First-principles data

Crystal & Space group & System & Method & Remark & Principal ²⁷Al hyperfine value (smallest in size) [MHz] & Principal ²⁷Al hyperfine value (middle in size) [MHz] & Principal ²⁷Al hyperfine value (largest in size) [MHz] \\
\hline
wurtzite AlN & P63mc & Zn on Al's site next to Zn on Al's site, charge 0, spin 1, about Cs symmetry, nucleus: Al with 4 N at 1.87 to 1.90 Å, 2.91 Å from the atom with the most spin & DFT-HSE06 & sensitive to the k-mesh; the isotropic part lacks core polarization & -9.93 & -11.1 & -11.4 \\